Simulation summary

| Compound | Symmetry | System | Functional | Result |
|---|---|---|---|---|
| Ga7P6As | Imm2 | +1% uniaxial strain along [100] | MACE-MPA-0 (machine-learned potential) | energy relative to the unstrained cell 0.726 meV/atom; uniaxial stress, positive in tension 1.088 GPa |
| H2ZnO2 | - | 2D sheet, +0.5% biaxial strain in its plane | DFT-HSE06 | ionization energy 5.04 eV |